Calculated properties

r²SCAN gives a Zn atom (bonded to 4 O at 1.92 to 2.05 Å) in amorphous In-Ga-Zn oxide (In:Ga:Zn = 1:3:6) (defect-free, quenched sample 8) (remark: such values missed their lab check; a learned potential made the glass) a quadrupole coupling C_Q of ⁶⁷Zn of 17.2 MHz and a field-gradient asymmetry η of 0.75.

r²SCAN predicts that cubic gallium monoarsenide (GaAs) (F-43m, #216) (uniaxial tension along [100] superimposed on a constant hydrostatic pressure of 8 GPa, other stress components relaxed, stress and strain relative to the hydrostatic state) (remark: past the first instability in r2SCAN) has a lowest phonon frequency (over a small supercell's wavevectors without the translations, negative if imaginary, at 25% tensile strain) of 1.08 THz.

HSE06 ΔSCF on r2SCAN+rVV10 geometries predicts that a C atom (in C3H8HfN; bonded to 3 H and N) of the adsorbed product of the step O-H* + (O)2Hf(NEtMe)2* → (O)3Hf(NEtMe)* + HNEtMe (earlier: Hf(NEtMe)4 binds at O-H and loses NEtMe as HNEtMe, then the grafted group loses NEtMe as HNEtMe to another O-H) on hydroxylated α-Al2O3(0001) slab carrying 15.3 bridging OH groups per square nanometer of surface (adsorbed at a surface density of 0.73 × 10¹⁴ per cm²) (remark: not checked against measurements; the product may have lower forms) has a core-level C 1s binding-energy shift (relative to C bonded to 3 H and N in gaseous Hf(NEtMe)4, a mean over 4 such atoms) of -0.97 eV.

PBEsol ΔSCF on r2SCAN+rVV10 geometries gives a surface Zr atom (bonded to 6 O, and to C of the adsorbate; 1.1 Å below the adsorbate-free surface's top heavy atom) beside intact adsorbed CO on clean (-111)-oriented monoclinic ZrO2 surface (adsorbed at a surface density of 0.75 × 10¹⁴ per cm²) (remark: its lab check passed, but had no case like this; its calibration, in a metal, may not carry over; less sure for a transition metal in a compound) a core-level Zr 3d5/2 binding energy (from the vacuum level of the adsorbate-free surface, calibrated to one measured line) of 186.59 eV.

r2SCAN ΔSCF on r2SCAN+rVV10 geometries gives a surface Hf atom (bonded to 6 O, and to O of the adsorbate; 1.9 Å below the adsorbate-free surface's top heavy atom) beside reacted hexafluoroacetylacetone (enol) (split into C5HF6O2 (on Hf) and H (on O)) on hydroxylated monoclinic (-111) HfO2 with surface densities of 2.3 × 10¹⁴ cm⁻² terminal OH, 2.3 × 10¹⁴ cm⁻² bridging OH and 2.3 × 10¹⁴ cm⁻² H2O (adsorbed at a surface density of 0.76 × 10¹⁴ per cm²) (remark: its lab check passed, but had no case like this; other products may be lower; less sure for a transition metal in a compound) a core-level Hf 4f7/2 binding-energy shift (relative to the substrate's own line) of 0.48 eV, an initial-state part of the Hf 4f7/2 shift (relative to the substrate's own line) of 0.37 eV and a final-state (screening) part of the Hf 4f7/2 shift (relative to the substrate's own line) of 0.11 eV.

TASK on r2SCAN geometries predicts that tantalum-doped Ga2O3 in the α (R-3c) phase (Ta on 6.25% of Ga sites, 2.6×10²¹ Ta atoms per cm³) (neutral dopants arranged periodically, fixed undoped r2SCAN cell, without spin-orbit interaction) (remark: not checked against measurements; dopant states pin the Fermi level, so the carrier count is an estimate) has a share of the conduction band edge on Ta of 1.1 % and a spin splitting of the conduction band edge (minority minus majority) of 0.090 eV.

CCSD(T)//ωB97X-D3(BJ) gives the gas-phase dissociation Ti(iPr)Cl3 → TiCl3 + iPr (remark: not checked against measurements; some of this molecule's thresholds have a large triples correction) a bond dissociation energy at 0 K of 2.27 eV.

RPBE//r2SCAN+rVV10 predicts that the reaction Ga-O-H* + SiH(NMe2)3 → Ga-O-SiH(NMe2)2* + HNMe2 (next cycle's ligand exchange; following O-H* + GaMe3 → O-GaMe2* + CH4 and then O-GaMe2* + H2O → O-GaMe(OH)* + CH4 and then O-GaMe(OH)* + H2O → O-Ga(OH)2* + CH4; the grafted Ga is bonded to one O and one OH of the surface) on α-cristobalite SiO2(101) with 4.9 single silanols per nm² (1.63 nm² cell) (remark: not checked against measurements; the by-product is still bonded; the starting surface has a lower form) has a reaction energy (from the separated reactants to the adsorbed products, before desorption) of 0.44 eV.

LC-ωPBE-D3(BJ)/SMD//B3LYP-D4 gives HF-mediated Ge–O bond scission in the SiGe model cluster Ge(SiH3)3-OH in water (reactants plus 3 explicit H2O, etchant conc. 1 M, direct non-adduct route) (remark: this method missed its lab check) a Gibbs energy barrier at 25 °C (largest rise from the reactants or any minimum reached first) of 67.2 kJ/mol and a log10 of the Eyring rate per bond in s⁻¹ (25 °C, 1 mol/L of etchant) of 1.0.

TASK on r2SCAN geometries predicts that diamond (Fd-3m) with Ga on 0.781% of the C sites (1.4×10²¹ cm⁻³) (periodic array of neutral dopants, at the undoped r2SCAN lattice, no spin-orbit coupling) (remark: not checked against measurements; its carriers are neither clearly free nor bound) has a magnetic moment per dopant of 0.23 μB, a magnetic moment on Ga of 0.04 μB and a magnetic moment on Ga's neighbors of 0.07 μB.

r2SCAN on r2SCAN+rVV10 geometries gives an isolated slab with 6 metal-atom layers built from bulk P21/c ZrO2 in the (001) orientation (2×1 cell, bare faces, 1 tantalum in place of zirconium and 1 nitrogen in place of oxygen per 54 Å² cell, dopants in the first cation layer from the surface) (remark: not checked against measurements) a solution energy (taking up monoclinic TaON and giving off monoclinic ZrO2) of -0.138 eV per Ta and a change on doping in the vacuum-level step (face near the dopants minus far face) of -0.26 eV.

rev-vdW-DF2 predicts that an ordered monolayer of the phosphonic acid C12H24F3O3P (R-PO(OH)2 → RPO3H* + H*, R = 12,12,12-trifluorododecyl, H* on a surface anion) on clean GaN(10-10) surface (4.06 molecules/nm², 2 per cell) (remark: not checked against measurements; protons moved, so the layer isn't quite the equation's product) has a reaction energy per molecule (from the uncoated surface and the gas, negative if favourable) of -5.17 eV and a reaction energy per area (from the uncoated surface and the gas, negative if favourable) of -21.0 eV/nm².

r²SCAN gives O at the coincidence-site-lattice interface Ru(0001)/β-Si3N4(0001) (areal solute density 1/1.58 nm⁻², commensurate 25:3 surface cells, θ = 30°, ε(Si3N4) = 2.6%, 2.6%) (remark: this method missed its lab check; an idealized interface, with no sites tried inside the Si3N4; the fracture surfaces are metastable; includes a transfer of charge that parted faces wouldn't have) a Rice-Wang change in the work of separation per solute atom (negative if embrittling) (solute on the Si3N4 fracture surface) of 1.18 eV and a change in the work of separation per area (solute on the Si3N4 fracture surface) of 0.12 J/m².

HSE06 ΔSCF on r2SCAN geometries predicts that a pair made of a C-on-Si antisite and Cl at the C position in 4H-carborundum (P6_3mc, #186) (4H polytype, charge +3, on the Si site with 4 C at 1.88 to 1.89 Å and the C site with 4 Si at 1.88 to 1.90 Å, atom: Cl with 3 Si at 2.22 to 2.23 Å and 1 C at 2.49 Å, part of the defect) (remark: such values missed their lab check, which had only other elements) has a core-level Cl 2p binding-energy shift (relative to Cl on C's site at charge +3) of -0.45 eV.

r²SCAN predicts that a Ga atom (bonded to 5 O at 1.88 to 2.21 Å) in amorphous oxide of Ga and Zn in the atomic ratio 2:1 (non-defective cell, melt-quench realization 4) (remark: such values missed their lab check; a learned potential made the glass) has a quadrupole coupling C_Q of ⁷¹Ga of -12.4 MHz and a field-gradient asymmetry η of 0.63.

harmonic transition-state theory on r2SCAN+rVV10//rev-vdW-DF2 gives the reaction RhO(EtCp)* → Rh(EtCp)* + O* on Rh(100) (remark: the same calculation in rev-vdW-DF2 missed its lab check on barriers; a bond is so stretched that an adsorbate may be little more than its pieces) a log10 of the forward rate constant in s⁻¹ (200 °C) of 9.1, a log10 of the forward rate constant in s⁻¹ (300 °C) of 9.7 and a log10 of the forward rate constant in s⁻¹ (400 °C) of 10.1.